formula	system	theory	remark	minimum segregation energy over all sites, relative to a substitutional site in bulk NiSi₂ (negative if bound) [eV]
As_Si at the NiSi₂(111)/3C-SiC(111) coincidence interface with Si termination on both sides	one solute atom per 1.13 nm², matched at 9:13 surface cells, rotated by 13.9°, SiC strained by 2.9% and 2.9%	RPBE	not checked against measurements; an idealized interface, with no sites tried inside the SiC	-0.49
Ti substituting for Si at the Σ5 (310)[001] symmetric tilt grain boundary in fluorite NiSi2	one solute atom per 0.92 nm²	DFT-PBEsol	not checked against measurements; the solute relaxes over 1 Å off that site	-0.75